DFT results

Calculations on Ir3Rh (P63/mmc) with r2SCAN yield a lattice parameter a of 5.435 Å, a cell parameter along the c axis of 8.867 Å, a mass density of 19.90 g/cm^3, a ⟨dNN⟩ of 2.711 Å and a minimum atomic pair distance r_min of 2.704 Å.
Calculations on N substituting for O (3-fold site) in CaH12O6Cl2 (P321) (1 in 12) with HSE06 yield a lattice parameter a of 7.920 Å, a cell parameter along the c axis of 4.031 Å, a doped-site bond distance d_avg, averaged over the 2 nearest neighbours of 1.024 Å and a volumetric strain based on volume per atom of 0.397 %.
With r2SCAN, we obtain for ZrZnGa2 (P4/mmm, No. 123) a lattice parameter a of 4.067 Å and a cell parameter along the c axis of 3.995 Å.
With r2SCAN, we obtain for NbAu2 (I4/mmm, No. 139) a lattice parameter a of 2.929 Å and a cell parameter along the c axis of 12.22 Å.
With HSE06, we obtain for MgCu2SiSe3Te (Cm) a lattice parameter a of 8.250 Å, a cell length b of 8.185 Å, a cell parameter along the c axis of 6.887 Å, a mass density of 4.793 g/cm^3, a ⟨dNN⟩ of 2.397 Å and a mean interatomic distance between magnesium and its 4 nearest neighbouring atoms of 2.653 Å.
With r2SCAN, we obtain for S substituting for I in a sheet of LaPtI (1 in 8) a lattice parameter a of 4.467 Å, a vertical height h between the lowest and highest atoms of 8.131 Å, a doped-site bond distance d_avg, averaged over the 3 nearest neighbours of 2.792 Å and a relative variation of the area per atom of 2.109 %.
With r2SCAN, we obtain for Si on the Ga site (SiGa) (site 1 of 2) in ordered Sc0.2In0.4Ga0.4N (R3m, No. 160) (on 1 of 6 sublattice sites) a lattice parameter a of 3.367 Å, a cell parameter along the c axis of 41.55 Å, a doped-site bond distance d_avg, averaged over the 4 nearest neighbours of 1.816 Å and a volumetric strain based on volume per atom of -0.518 %.
Calculations on ordered ZnS0.875Se0.125 (P-4m2, No. 115) with HSE06 yield a lattice parameter a of 3.861 Å and a cell parameter along the c axis of 21.83 Å.
Calculations on Ca on the Na site (CaNa) in Rb2Na2ThO4 (C2/m, No. 12) (on 1 of 6 sublattice sites) with r2SCAN yield a lattice parameter a of 13.35 Å, a cell length b of 3.744 Å, a cell parameter along the c axis of 9.192 Å, a doped-site bond distance d_avg, averaged over the 4 nearest neighbours of 2.266 Å and a volumetric strain based on volume per atom of 3.239 %.
With r2SCAN, we obtain for W5AlN6 (P3m1, No. 156) a lattice parameter a of 2.936 Å and a cell parameter along the c axis of 18.48 Å.
Calculations on ZrRhAs (F-43m, No. 216) with r2SCAN yield a lattice parameter a of 6.075 Å, a mass density of 7.971 g/cm^3, a ⟨dNN⟩ of 2.631 Å and a minimum atomic pair distance r_min of 2.631 Å.
Calculations on Mo substituting for Ge (site 2 of 3) in CaGe2O5 (P-1) (1 in 12) with HSE06 yield a lattice parameter a of 5.444 Å, a cell length b of 5.585 Å, a cell parameter along the c axis of 6.962 Å, a doped-site bond distance d_avg, averaged over the 6 nearest neighbours of 2.010 Å and a volumetric strain based on volume per atom of 1.646 %.